According to r²SCAN with HSE06 band edges, a Li interstitial in trigonal Li₂Pt(IO₃)₆ in P3 (remark: further charges may be stable) has a unpaired electrons (charge +1) of 0.00 and a unpaired electrons (charge 0) of 1.